First-principles data

* amorphous phase of In-Ga-Zn-O with 2:1:1 cation stoichiometry, O atom (bonded to 4 In; 2.75 Å from the defect) at an O vacancy holding one H (charge +1; as H on metal; the missing O was bonded to 3 In and 1 Ga; nearest metals In at 2.0 Å, Ga at 2.0 Å, In at 2.7 Å, In at 3.3 Å and Ga at 3.6 Å): r²SCAN (remark: such values missed their lab check; a learned potential made the glass; the sign means little, as η is near 1) C_Q(¹⁷O) 1.76 MHz, η<sub>Q</sub> 0.97
* 3C-silicon carbide, Hf<sub>C</sub> center, uncharged defect, hafnium relaxed away from the ideal site, effectively an interstitial with an adjacent vacancy: HSE06 (partly with r²SCAN force constants) + T-matrix and Boltzmann transport (remark: the same calculation in r2SCAN missed its lab check; may not be converged in the phonon mesh; from a small supercell, whose images affect the defect strongly) defect density required to reduce the lattice thermal conductivity by 10% at 300 K 1.3e+18 cm⁻³, defect density required to reduce the lattice thermal conductivity by 50% at 300 K 2e+19 cm⁻³
* Σ57 (445)[1-10] symmetric tilt grain boundary in fcc Al: r²SCAN maximum interstitial hole radius (hole center to nearest nucleus) 2.29 Å
* bare CoSi2(111), ending in a Si-Co-Si trilayer, F atom (bonded to Si of the surface) of reacted CF3 (split into CF2 (on Co and Si) and F (on Si)), coverage 0.91 per nm²: r²SCAN on r²SCAN+rVV10 geometries (remark: other products may be lower) ground-state QTAIM charge of F -0.85 e, Bader charge of F with the core hole (hole charge included) -0.08 e, core-hole-induced increase in the adsorbate's Bader electron count (overestimates CT) 0.28
* an isolated pair of neutral Ca and Xe atoms, lowest electronic state found, spin-unrestricted: scalar-relativistic MP2 (remark: unlike r2SCAN's) 2M_S at R = 1.2 Å 2, 2M_S at R = 1.3 Å 2
* bare Ru(0001), I atom (bonded to 3 Ru of the surface) of reacted TiI4 (split into I3Ti (on Ru) and I (on Ru)), coverage 0.99 per nm²: PBEsol ΔSCF on r²SCAN+rVV10 geometries (remark: its lab check passed, but had no case like this; other products may be lower) binding energy E<sub>b</sub> of the iodine 3d5/2 level with respect to the Fermi energy after calibration to one experimental line 620.09 eV
* the aqueous cleavage of the Si-O bond of Si(NH2)2(OH)-OSiH3 (a cluster model of silicon oxynitride) by acid hydrolysis with H3O⁺, 3 further explicit waters, etchant at 1 mol/L, associative path: r²SCAN-D4/SMD//B3LYP-D4 (remark: this method missed its lab check; the change with temperature is unreliable; probably overstates the barrier, as another protonated group would leave first) log10 of the Eyring rate constant per bond (s⁻¹) at 80 °C and 1 M etchant 4.1, log10 of the Eyring rate constant per bond (s⁻¹) at 160 °C and 1 M etchant 5.6
* reaction [VO(OH)<sub>3</sub>](aq) ⇌ [VO<sub>2</sub>(OH)<sub>2</sub>]⁻(aq) + H⁺(aq): ωB97M-V/C-PCM//B3LYP-D4 with no outer waters and a literature proton hydration energy (remark: the same calculation in ωB97M-V/SMD missed its lab check) −log₁₀ K<sub>a</sub> (T = 25 °C) 2.9
* NiCp2 adsorbed on Si(100)-(2×1), with one OH and one H on each dimer, and every OH on the same side of the row, coverage 0.85 per nm², reacted: 2 of its C on 1 Si, inserted into a surface bond, and in the adsorbate 2 Ni-C bonds opened, and in the surface 1 Si-Si bond opened: r²SCAN+rVV10 (remark: not checked against measurements; other products may be lower) reactive adsorption energy from the gas (negative if exothermic) -0.93 eV
* CHNC(CH<sub>3</sub>)NC(ads) → CH<sub>3</sub>C(N)NC(ads) + CH(ads) on mixed-terminated (Al/Co) CoAl(110): harmonic transition-state theory on r²SCAN+rVV10//rev-vdW-DF2 (remark: the same calculation in rev-vdW-DF2 missed its lab check on barriers; the energy of spin polarization is rev-vdW-DF2's; the program warned about an electronic state; the slab's lower magnetic state isn't used) log10 of the reverse rate constant in s⁻¹ at 300 °C, per site at unit coverages -2.2
* InGaZnO<sub>4</sub> in the amorphous phase, Zn atom (with a share of the trapped electrons; neighbours O at 1.96, 2.03 and 2.05 Å; nearest metal In at 2.67 Å; 1.94 Å from the defect) at an O vacancy holding one H (charge -1; as H on metal; the missing O was bonded to 1 In, 1 Ga and 1 Zn; nearest metals In at 1.8 Å, Zn at 1.9 Å, Ga at 2.1 Å, In at 2.7 Å and In at 3.5 Å): r²SCAN (remark: not checked against measurements; a learned potential made the glass; it may ionize in a larger cell; metals trap two of the electrons, and in HSE06 such forms are almost never as stable as charge +1; without the cell's charged background, about 0.2 eV higher per unit of positive charge; with the core hole its sign may differ) Zn 1s BE shift (initial state only) vs. mean Zn BE of the defect-free film 0.51 eV, initial-state Zn 1s core-level shift (CLS) from the same atom's binding energy in the pristine structure 0.67 eV
* alpha-aluminum oxide in R-3c, no. 167, Fe<sub>Al</sub> center, charge q = 0, 2S = 5: HSE06 (partly with r²SCAN force constants) + T-matrix (remark: not checked against measurements; leaves out scattering by the defect's spin or reorientation) resonance frequency for phonon scattering 6.1 THz
* bare Mo(110), surface Mo atom (bonded to 10 Mo, and to Mo and Cl of the adsorbate; 0.1 Å above the adsorbate-free surface's top heavy atom; one of 2 alike) beside reacted MoOCl4 (split into ClMoO (on Mo) and 3 × Cl (on Mo)), coverage 0.89 per nm²: RPBE ΔSCF on r²SCAN+rVV10 geometries (remark: its lab check passed, but had no case like this; other products may be lower) binding energy E<sub>b</sub> of the molybdenum 3d5/2 level with respect to the Fermi energy after calibration to one experimental line 227.83 eV, ΔBE(Mo 3d5/2) vs. the substrate peak -0.07 eV
* disilicon dinitride oxide (Si<sub>2</sub>N<sub>2</sub>O) in Cmc2<sub>1</sub>, no. 36, B<sub>Si</sub>–H<sub>i</sub> pair, ground-state configuration in each charge state: HSE (remark: the supercell may bias an open shell's anisotropy; not checked against measurements) ε(+1/0) − E<sub>VBM</sub> at ΔV/V = -1.5% (hydrostatic) 0.240 eV, thermodynamic transition level ε(+1/0) relative to the valence band maximum under -2% biaxial strain in the (001) plane 0.636 eV, CTL (+1/0) referenced to the valence band edge at -1% strain, uniaxial loading along [100] 0.278 eV
* monoclinic (P21/c) HfO2 with In on 12.5% of the cation sites and Nb on 12.5% of the cation sites, stress-free, one quasi-random Hf24In4Nb4O64 cell: DFT-LDA (remark: not checked against measurements) direction-averaged optical permittivity 5.23
* amorphous In-Ga-Zn oxide (In:Ga:Zn = 2:2:1), O atom (neighbours Ga at 1.89 Å (which has 4 O), In at 2.13 Å (5 O), In at 2.27 Å (5 O), In at 2.32 Å (5 O)), defect-free, quenched sample 7: r²SCAN ΔSCF (remark: not checked against measurements; a learned potential made the glass) oxygen 1s core-level binding energy minus its mean value in the film without defects 0.34 eV